Calculations on Cr1 Np2 Rb3 S6 in C2/m with hybrid DFT (HSE06) yield a theoretical smallest direct gap of 1.27 eV.
With hybrid DFT (HSE06), we obtain for Cl5 Cs1 Pd2 in Pnma a theoretical smallest direct gap of 2.91 eV and a theoretical energy gap including spin-orbit interaction of 2.86 eV.
Calculations on F6 H6 O2 U1 in C2/m with hybrid DFT (HSE06) yield a theoretical smallest direct gap of 3.70 eV.
With hybrid DFT (HSE06), we obtain for Cl4 Li1 Na1 Pb1 in Imma a theoretical smallest direct gap of 4.77 eV, a theoretical energy gap including spin-orbit interaction of 4.06 eV and a theoretical Eg^dir (with SOC) of 4.32 eV.
With hybrid DFT (HSE06), we obtain for Cd1 I4 Pb1 in C2/m a theoretical smallest direct gap of 3.29 eV, a theoretical energy gap including spin-orbit interaction of 2.57 eV and a theoretical Eg^dir (with SOC) of 2.66 eV.
Calculations on NaCoPu2O8 in Cmmm with hybrid DFT (HSE06) yield a theoretical smallest direct gap of 0.12 eV.
Calculations on Ba₂(C₂O₄)₂·7H₂O in C2/c with hybrid DFT (HSE06) yield a theoretical smallest direct gap of 5.44 eV and a theoretical energy gap including spin-orbit interaction of 5.44 eV.
Calculations on Zn3TeO6 in R-3 with hybrid DFT (HSE06) yield a theoretical smallest direct gap of 3.51 eV, a theoretical energy gap including spin-orbit interaction of 3.34 eV and a theoretical Eg^dir (with SOC) of 3.51 eV.